First-principles data

Ru₃RhAl₄ in Im3̄m, Cu substituting for Rh (Cu_Rh), 1 in 4 by r²SCAN -> energy of substitution 1.28 eV
W₃Ge₂Si₄ in C2/m, Sb substituting for Si (Sb_Si) (next to 2 Ge, 3 Si and 5 W), 1 in 12 by GGA-PBE -> energy of substitution 2.32 eV
Ti₃WSi₈ in Pm, Sn substituting for Si (Sn_Si) (next to 4 Si and 4 Ti), 1 in 32 by GGA-PBE -> energy of substitution 1.45 eV
Ni₃Fe in I4/mmm, Au substituting for Ni (Au_Ni) (site 1 of 2), 1 in 24 by GGA-PBEsol -> energy of substitution 0.62 eV
BeCo in Pm3̄m, As substituting for Be (As_Be), 1 in 16 by GGA-PBEsol -> energy of substitution -0.34 eV
1T-TiTe₂ in P3̄m1, Sb substituting for Te (Sb_Te), 1 in 18 by PET-MAD-S 1.6 (machine-learned potential) (remark: doubtful: it includes the strain energy of another functional's geometry) -> energy of substitution 1.20 eV
ordered PbS₀.₅Se₀.₅ in R3̄m, As substituting for S (As_S), 1 in 7 by r²SCAN (remark: doubtful: it includes the strain energy of another functional's geometry) -> energy of substitution 1.88 eV
WSe₂, Mo substituting for W (Mo_W) in a sheet, 1 in 12 by GGA-PBEsol -> energy of substitution -0.39 eV
WMoSe4, P substituting for Se (next to 2 Mo and 1 W) in a sheet, 1 in 24 by GGA-PBE (remark: doubtful: it includes the strain energy of another functional's geometry) -> energy of substitution 1.37 eV
Sn₂SeO₃ in R3̄m, As substituting for Se (As_Se), 1 in 4 by LAK (remark: doubtful: it includes the strain energy of another functional's geometry) -> energy of substitution 2.20 eV
Ta₂NbWMo₂ in Cmm2, Hf substituting for Nb (Hf_Nb), 1 in 4 by GGA-PBEsol -> energy of substitution 0.49 eV
AuAg₃ in P6₃/mmc, Ga substituting for Au (Ga_Au), 1 in 6 by PET-OMat-S (machine-learned potential) -> energy of substitution 0.07 eV
YScPt₂Bi₂ in P4̄m2, Se substituting for Bi (Se_Bi) (site 2 of 2), 1 in 8 by r2SCAN+rVV10 (remark: doubtful) -> energy of substitution 0.40 eV
ordered Ge₁.₅Si₁.₅N₄ in P6̄, O substituting for N (O_N) (next to 3 Si), 1 in 16 by SevenNet-l3i5 (machine-learned potential) -> energy of substitution -1.18 eV
MoReS₄ in P1̄, P substituting for S (P_S) (site 3 of 4), 1 in 16 by SCAN (remark: doubtful: it includes the strain energy of another functional's geometry) -> energy of substitution 0.39 eV
AuBr in Fddd, Te substituting for Br (Te_Br), under +2% of biaxial strain in the (110) plane, 1 in 16 by GGA-PBE -> energy of substitution 0.88 eV